When interstitial hydrogen near the interfaces of a HfO2/SiO2 bilayer dielectric on Si(110) (1.7 Å into the amorphous SiO2 from interface 4, the lower (110) face of Si against SiO2, bonded to 1 O at charge +1, bonded to 2 Hf at charge -1) is calculated with r2SCAN (remark: one site in one model; its depth differs with its charge; the same calculation in HSE06 missed its lab check), the defect level (+1/-1) above EV of silicon is 0.56 eV.